DFT results

| formula | functional | remark | nearest Nb neighbor distance in the transition-state geometry of the most favorable hop [Å] | saddle-point height over the outermost atom of the clean surface, lowest-energy hopping path [Å] | Bader partial charge at the lowest-barrier hop's transition state [e] | magnitude of the adatom's Hirshfeld spin moment at the transition state of the lowest-barrier hop [μ_B] |
|---|---|---|---|---|---|---|
| individual cobalt adatom on a two-monolayer pseudomorphic niobium film on Mo(110) | r2SCAN+rVV10 | functionals disagree on its spin; the added element's arrangement is assumed | 2.47 | 1.98 | -0.35 | 1.97 |